DFT results

PET-MAD-S 1.6 (machine-learned potential) run on CuO (space group P42/mmc), (101) surface, 5.0 Å film finished: surface energy γ = 0.67 J/m^2
PET-MAD-S 1.6 (machine-learned potential) run on InAlNSb (space group R3m), (11-20) surface plane, 5.9 Å thick layer finished: surface energy γ = 0.48 J/m^2
SevenNet-0 (machine-learned potential) run on β-yttrium disilicate (space group C2/m), (110) surface plane, 10.8 Å thick layer finished: surface energy γ = 0.98 J/m^2
SevenNet-l3i5 (machine-learned potential) run on In3P2As (space group I-4m2), (100) surface plane, 4.3 Å thick layer finished: surface energy γ = 0.44 J/m^2
DFT-PBEsol run on CsFe2As2 (space group I4/mmm), (101) surface plane, 10.8 Å thick layer finished: surface energy γ = 0.91 J/m^2
PET-MAD-S 1.6 (machine-learned potential) run on C54 TiSi2 (space group Fddd), (001) surface, 6.4 Å film finished: surface energy γ = 1.97 J/m^2
DFT (LDA) run on Mg2AsI (space group P3m1), (11-20) surface plane, 8.2 Å thick layer (remark: doubtful: it includes the strain energy of another functional's geometry) finished: surface energy γ = 0.59 J/m^2
SevenNet-l3i5+D3(BJ) (machine-learned potential) run on Mg3SSe2 (space group I-4m2), (100) surface plane, 8.3 Å thick layer finished: surface energy γ = 0.70 J/m^2